| formula | system | theory | distance from Al to its nearest bonded H neighbour [Å] | largest bond length d(Al–H) [Å] | Al-N bond distance [Å] | distance from Al to the nearest surface Ru atom [Å] | longest adsorbate–surface Al–Ru bond [Å] | height above the topmost non-hydrogen atom of the adsorbate-free surface [Å] |
|---|---|---|---|---|---|---|---|---|
| 1 ML H(fcc)/Ru(0001) | Al atom (bonded to 3 H and N, and to 3 Ru of the surface) of intact adsorbed AlH3(NMe3), coverage 0.99 per nm² | r2SCAN+rVV10 | 1.59 | 1.79 | 2.12 | 2.59 | 2.71 | 2.3 |